Calculated properties

Calculations on BeHg2Zn2Te5 [R3m] with PBE0-1/3 yield a volume of 29.8 Å³/atom.

Calculations on SrZrO2Se [P4mm] with DFT-PBEsol yield an electron effective mass of 0.45 m_e.

With PBEsol+SOC, we obtain for Cu3AsSe4 [I-42m] (+1.6% uniaxial strain along [001]) a density of states within about 0.2 eV of the Fermi level of 0.314 states/eV per atom.

With PET-OMat-S (machine-learned potential), we obtain for Au2CdSiTe4 [I-4] (on the lattice of Au2ZnSiTe4) (remark: without LO-TO splitting) a highest zone-center phonon of 322 cm-1.